Calculated properties

* ICl3 (P-1), start: r²SCAN: GW (G₀W₀@r2SCAN) theoretical band gap 3.71 eV
* K2AuCrF6 (I4/mmm, no. 139): DFT-r2SCAN magnetization μ_0M (r2SCAN) 0.00 T
* BaCuScSe3 (Cmcm, no. 63): DD-r2SCANH with spin-orbit coupling theoretical band gap 1.56 eV
* CdIr2Se4 (Fd-3m, no. 227), spin-unpolarized: DFT-r2SCAN theoretical direct gap E_g^dir 1.01 eV